At the PET-OMAD-S (machine-learned potential) level, AgPb8Pd [C222] (remark: doubtful: the cell and its end members may not have kept one structure) shows a mixing energy relative to PdPb4 and AgPb4 in the Ccce structure of -2.107 meV atom⁻¹.